DFT results

β-Si$_3$N$_4$(0001) surface with 6.0 NH$_2$ and 6.0 NH groups per nm², etch step (*N)2(*NH)SiF + SF4(g) → (*N)2SiF2 + *NH(SF3) (SF4 breaking the Si-N back bond (to *NH)), surface unit cell of 1.50 nm²
functional: ωB97M-V//r²SCAN+rVV10
remark: not checked against measurements
energy change from the separated reactants to the product: 3.24 eV

otherwise clean Si(001)-2×1 with one Ge atom occupying the closest equivalent top site that is not bonded to the site, reaction SiH2* → SiH* + H* (decomposition of an adsorbed fragment; the group's H moves to a surface Si atom that is bonded to its site) bridging neighbouring atoms of two dimers in one row (Si and Si), surface cell area 2.36 nm²
functional: HSE06-D3(BJ)//r²SCAN+rVV10
remark: not checked against measurements; the reference surface relaxed to a lower form
net energy change on reaction, ΔE: 0.23 eV
reaction energy for forming the product at the most favorable site found: -0.34 eV

the reaction CHCHCHCHCH* → CHCHCCHCH* + H* on Ni-terminated δ-Ni2Si(100) (axes b < a < c)
functional: RPBE//rev-vdW-DF2
remark: not checked against measurements
energy of reaction with all species adsorbed separately: -0.02 eV

*CH$_2$C(CH)O → *CH$_2$C(C)O + *H over Ru(10-11)
functional: rev-vdW-DF2
remark: not checked against measurements
energy of reaction with all species adsorbed separately: -0.49 eV

SiIN(CH$_3$)$_2$* dissociation to N(CH$_3$)$_2$* + SiI* on Mo$_3$Si(110)-Si
functional: RPBE//rev-vdW-DF2
remark: not checked against measurements
energy of reaction with all species adsorbed separately: 0.18 eV

elementary step Mo(NO)* + * → Mo* + NO* on Mo(321)
functional: optB88-vdW//rev-vdW-DF2
remark: this method puts whole depositions too far uphill; a ligand is bound by another atom than usual
energy of reaction with all species adsorbed separately: 0.24 eV

reaction Mo(cyclo[CCHCHCHCHCH])* → Mo* + cyclo[CCHCHCHCHCH]* on Si-terminated hexagonal MoSi2(10-11)
functional: r²SCAN+rVV10//rev-vdW-DF2
remark: this method puts whole depositions too far uphill
energy of reaction with all species adsorbed separately: 1.69 eV

the reaction CH3C(CH2)N* → CH2C(CH2)N* + H* on Si-terminated NiSi2(111)
functional: r²SCAN+rVV10//rev-vdW-DF2
remark: not checked against measurements
energy of reaction with all species adsorbed separately: -0.08 eV

model Ru native oxide: disordered RuO$_2$ overlayer on Ru(0001), 3.8 OH per nm², reaction pyridine → C5H4N* + H* (by C-H scission), 1.57 nm² surface unit cell
functional: optB88-vdW//r²SCAN+rVV10
remark: not checked against measurements; its electronic state is in doubt; one patch of a glass that a learned potential made
ΔE, separated reactants → adsorbed products: -0.37 eV

dissociation of adsorbed CH$_3$NH into adsorbed CH$_2$NH and H on the Al/Ir-terminated IrAl(110) surface
functional: rev-vdW-DF2
remark: not checked against measurements
energy of reaction with all species adsorbed separately: -0.26 eV

dissociation step *CHCC(C)CHCHC → *CHCCCHCHC + *C on the (211) facet of Ir
functional: r²SCAN+rVV10//rev-vdW-DF2
remark: not checked against measurements
energy of reaction with all species adsorbed separately: -0.42 eV

a-SiO$_2$ slab with 4.1 surface OH per nm², reaction O-H* + MoO2Cl2 → O-MoO2Cl* + HCl at a full inhibitor layer of butanoic acid (bound by nPrCOOH + OH* → C4H7O2* + H2O; 3.4 per nm²), 1.45 nm² surface unit cell
functional: HSE06-D3(BJ)//r²SCAN+rVV10
remark: not checked against measurements; one patch of a glass that a learned potential made; the separated products may be too high; the slab has a lower form
energy of the separated products relative to the separated reactants: 0.66 eV

surface reaction WBr(ads) → W(ads) + Br(ads) on Si-terminated t-WSi$_2$(112), t = tetragonal
functional: r²SCAN+rVV10//rev-vdW-DF2
remark: this method puts whole depositions too far uphill
energy of reaction with all species adsorbed separately: 1.06 eV

CH$_3$C(CH$_3$)N* + O* → CH$_3$C(CH$_2$)N* + OH* on Ni(111)
functional: RPBE//rev-vdW-DF2
remark: not checked against measurements
energy of reaction with all species adsorbed separately: 0.57 eV

bare W(110) surface, reaction Zr(NMe2)4 → C8H23N4Zr* + H* (by C-H scission; Zr(NMe2)4 = tetrakis(dimethylamido)zirconium) at a full inhibitor layer of butanethiol (bound by BuSH → C4H9* + S* + ½ H2; 2.7 per nm²), less one molecule per cell,, 1.48 nm² surface unit cell
functional: r²SCAN+rVV10
remark: not checked against measurements; other bonds change too
ΔE, separated reactants → adsorbed products: -1.80 eV

reaction RuCl$_2$* + H* → RuCl* + HCl* on Al-terminated RuAl(100)
functional: optB88-vdW//rev-vdW-DF2
remark: this method puts whole depositions too far uphill
energy of reaction with all species adsorbed separately: 1.37 eV

the reaction cyclo[CH(O)CH2CHCHCHCH]* → cyclo[CH(O)CHCHCHCHCH]* + H* on Rh(111)
functional: r²SCAN+rVV10//rev-vdW-DF2
remark: not checked against measurements; the slab's lower magnetic state isn't used
energy of reaction with all species adsorbed separately: -0.57 eV

elementary step Mo(NH$_2$)Br* → Mo(NH)Br* + H* on β-Mo$_2$N(001) (Mo/N termination)
functional: r²SCAN+rVV10//rev-vdW-DF2
remark: this method puts whole depositions too far uphill; the program warned about an electronic state
energy of reaction with all species adsorbed separately: -0.04 eV

Cu2O(100) with 5.6 bridging OH per nm² (a model of copper's native oxide), reaction Ru(tmm)(CO)3 → Ru(tmm)(CO)2* + CO (Ru(tmm)(CO)3 = tricarbonyl(trimethylenemethane)ruthenium) at a full inhibitor layer of bis(dimethylamino)dimethylsilane (bound by SiMe2(NMe2)2 + H* → SiC4H12N* + C2H7N; 1.4 per nm²), less one molecule per cell,, 1.43 nm² cell
functional: r²SCAN+rVV10
remark: not checked against measurements
ΔE, separated reactants → adsorbed products: -0.08 eV
energy of the separated products relative to the separated reactants: 0.47 eV

model native oxide of Mo: a-MoO$_3$, 4.1 OH nm⁻², reaction O-H* + MoCl5 → O-MoCl4* + HCl at a full inhibitor layer of butanethiol (bound by BuSH + OH* → C4H9S* + H2O; 4.1 per nm²), less one molecule per cell,, 1.46 nm² surface unit cell
functional: HSE06-D3(BJ)//r²SCAN+rVV10
remark: not checked against measurements; one patch of a glass that a learned potential made
energy of the separated products relative to the separated reactants: -0.13 eV

hydroxylated monoclinic ZrO2(-111), with 4.5 bridging OH per nm², reaction O-H* + MoO2Cl2 → O-MoO2Cl* + HCl at a full inhibitor layer of acetylacetone (enol) (bound by Hacac + OH* → C5H7O2* + H2O; 3.0 per nm²), less one molecule per cell,, 1.33 nm² cell
functional: r²SCAN+rVV10
remark: not checked against measurements; the reference layer relaxed to a lower form
energy of the separated products relative to the separated reactants: -1.16 eV

a-Al$_2$O$_3$ slab with 7.2 surface OH per nm², reaction MoCl5 → MoCl4* + Cl* at a full inhibitor layer of butylphosphonic acid (bound by BuPO3H2 + OH* → PC4H10O3* + H2O; 5.4 per nm²), less one molecule per cell,, 1.11 nm² surface unit cell
functional: rev-vdW-DF2//r²SCAN+rVV10
remark: not checked against measurements; a surface atom is drawn up, over an unknown barrier; one patch of a glass that a learned potential made; the reference layer relaxed to a lower form; the slab has a lower form
ΔE, separated reactants → adsorbed products: -0.78 eV

reaction Al(C2H5)2(Cp)* → Al(C2H5)(Cp)* + C2H5* on Al-terminated θ-CuAl2(001)
functional: rev-vdW-DF2
remark: this method puts whole depositions too far uphill; a bond is so stretched that an adsorbate may be little more than its pieces
energy of reaction with all species adsorbed separately: -0.30 eV

reaction Co(cyclo[CCHCHCHCH])(Cp)* → Co(Cp)* + cyclo[CCHCHCHCH]* on Al/Co-terminated CoAl(110)
functional: r²SCAN+rVV10//rev-vdW-DF2
remark: this method puts whole depositions too far uphill; the energy of spin polarization is rev-vdW-DF2's; the slab's lower magnetic state isn't used
energy of reaction with all species adsorbed separately: 0.59 eV